Simulation summary

DFT-r2SCAN gives Mg<sub>4</sub>Ag<sub>3</sub>Au (space group Im-3m) (remark: doubtful) a near-Fermi-level density of states (DOS, window half-width ≈ 0.4 eV) of 0.308 states/eV per atom.
DFT-PBEsol gives a neutral Te-on-Bi antisite in a sheet of Bi2Sb2SeTe5 (20-atom cell) a calculated occupied-unoccupied gap of 0.000 eV.